Computed values

Calculations on Mg-site Hf in CaIrO3-type MgSiO3 (site fraction 1/12) with B1WC yield a computed widest gap in the density of states around EF of 5.232 eV and a computed energy of the lowest unoccupied state relative to the highest occupied state of 1.415 eV. As measured, undoped MgSiO3 (enstatite, Pbca) has a band gap of 8.8 eV (300 K, normal-incidence specular reflectance).
Calculations on a neutral Ir vacancy (8-fold site) in La3Ir3Ga2 (P2_1/m, monoclinic) (cell size N_atoms = 32) with DFT (r2SCAN) yield an average DOS within approximately ±0.4 eV of the Fermi level of 0.650 states/eV per atom.
With r²SCAN+SOC, we obtain for the (100) facet of Cu5Sn (Cmmm, orthorhombic) (7.6-Å-thick slab) a vacuum work function of 4.45 eV.
With DFT (r2SCAN), we obtain for the (100) surface of InGa5N6 (C2) (9.7 Å film) an EA of 4.45 eV.
With vdW-DF, we obtain for VMnCoSi (F-43m) an average DOS within approximately ±0.2 eV of the Fermi level of 0.835 states/eV per atom, a Fermi-surface average of vF of 1.814 10⁵ m/s, a spin polarization near EF of 83.61 % and a maximum site-projected spin moment of 0.633 μ_B.
Calculations on Sb2AsTeSe (C2/m, monoclinic) with DFT (r2SCAN) (remark: doubtful: it includes the strain energy of another functional's geometry) yield an enthalpy of mixing ΔH_mix from the C2/m end members Sb2AsTe2 and Sb2AsSe2 of 15.27 meV/atom.
Calculations on the (100) surface of Sr4Bi2O (I4mm) (12.4 Å film) with DFT (LDA) yield a vacuum work function of 2.41 eV.
Calculations on a neutral Ge vacancy (site 1 of 3) in Ge3Si3N8 (Cc, monoclinic) (cell size N_atoms = 28) with LAK yield a net magnetic moment of the simulation cell (spin only) of 2 μ_B and a maximum site-projected spin moment of 0.720 μ_B.
Calculations on Ga-site Au in α-Ga2O3 (x_Au = 25%) with hybrid DFT (HSE06) yield an a-axis lattice constant of 5.126 angstrom, a lattice parameter c of 13.73 angstrom, an average distance from the dopant site to its 6 nearest neighbors of 2.179 angstrom and a lattice volume change on a per-atom basis of 8.150 %.
With DFT (PBEsol), we obtain for a (101) surface slab of Nb2Cu (thickness ≈ 8 Å, Ag substituted for the outermost Cu) a vacuum work function of 4.31 eV.
With HISS, we obtain for the (010) surface of Tl2PdClBr3 (Amm2) (15.2 Å film) a computed direct band gap of 2.723 eV.
Calculations on Sb4STe5 (Cm, monoclinic) with r²SCAN+D3(BJ) yield a ΔHf of -0.14 eV per atom.